Simulation summary

DFT (r2SCAN) predicts that TbCu₂Al in Fm3̄m, #225 has a shear modulus of 31 GPa and a Young's modulus E of 85 GPa.